{"formula": "CuSr2Sb", "sg": "Fm-3m", "xc": "PET-OMat-S (machine-learned potential)", "lowest q = 0 optical phonon frequency ν_opt (minus sign if imaginary) [cm-1]": 63.06}
{"formula": "W3Ir", "sg": "Pm-3n", "xc": "DFT (PBEsol)", "VRH Poisson's ratio": 0.315, "longitudinal sound speed in the polycrystalline material [km s⁻¹]": 5.157, "polycrystalline shear wave velocity [km s⁻¹]": 2.682, "Debye characteristic temperature from elastic data [K]": 359.2}
{"formula": "BaTa2As2O11", "sg": "R-3m", "case": "+4.5% shear strain between [1-100] and [11-20]", "xc": "HSE06 hybrid DFT", "calculated lowest direct band-gap energy E_dir [eV]": 4.254}
{"formula": "HgTe", "sg": "P3221", "xc": "DFT (PBEsol)", "E_onset (α = 10 μm⁻¹) [eV]": 1.428, "589 nm reflectivity [%]": 55.80, "n(589 nm)": 4.349, "extinction coefficient κ (λ = 589 nm)": 3.278, "n(193 nm)": 1.181, "extinction coefficient κ (λ = 193 nm)": 1.791, "experiment": "HgTe (F-43m): refractive index 3.7"}
{"formula": "WP2 (tungsten diphosphide)", "sg": "I4/mcm", "xc": "r2SCAN meta-GGA", "near-Fermi-level density of states (DOS, window half-width ≈ 0.2 eV) [states/eV per atom]": 0.527}
{"formula": "ZnAg3YLa", "sg": "Cm", "case": "+1% biaxial strain in the (100) plane", "xc": "r2SCAN meta-GGA", "average volume per atom [Å³ per atom]": 22.7}
{"formula": "Mo2W2Se3Te5", "sg": "Cm", "xc": "HSE06 hybrid DFT", "calculated Eg [eV]": 1.24}
{"formula": "TaS2 (tantalum disulfide)", "case": "sheet, +2.4% uniaxial strain in its plane, at right angles to a shortest lattice vector", "xc": "DFT-LDA", "calculated Eg [eV]": 0.00}
{"formula": "SnW3Se5Te3", "sg": "P3m1", "case": "on the lattice of VW3Se5Te3", "xc": "PBEsol+SOC", "near-Fermi-level density of states (DOS, window half-width ≈ 0.4 eV) [states/eV per atom]": 0.510}
{"formula": "Ni3AgCuGa3", "sg": "Pmm2", "case": "+1.5% biaxial strain in the (100) plane", "xc": "PET-MAD-S 1.6 (machine-learned potential)", "average volume per atom [Å³ per atom]": 13.2}
{"formula": "BiBaK", "sg": "F-43m", "xc": "LAK", "remark": "doubtful", "harmonic mean of the directional hole effective masses [m_0]": 1.102}
{"formula": "Cd2Cu2Ba2O5", "sg": "C2/m", "xc": "HSE06 hybrid DFT", "average volume per atom [Å³ per atom]": 15.5}